Task: estimate the LDA result for monoclinic TiZrHf2N4 (Cm) (+3% biaxial (001) strain at constant perpendicular cell length).
Answer: near-Fermi-level density of states (DOS, window half-width ≈ 0.2 eV) 0.390 states/eV per atom, E(ε) − E(0) 39.73 meV/atom and average in-plane normal stress (+ tensile, − compressive) 18.43 GPa

Q: What does r2SCAN+rVV10 give for tetragonal Cr2Nb2CN (P4mm) (-3% uniaxial strain parallel to [100])?
A: The near-Fermi-level density of states (DOS, window half-width ≈ 0.2 eV) is 0.376 states/eV per atom.

Task: estimate the PBE result for trigonal Mo2W2TaC5 (P3m1) (P = 3 GPa).
Answer: near-Fermi-level density of states (DOS, window half-width ≈ 0.2 eV) 0.283 states/eV per atom

Q: What does PBE give for hexagonal PbCuLa (P63/mmc) (remark: doubtful)?
A: The near-Fermi-level density of states (DOS, window half-width ≈ 0.2 eV) is 0.291 states/eV per atom.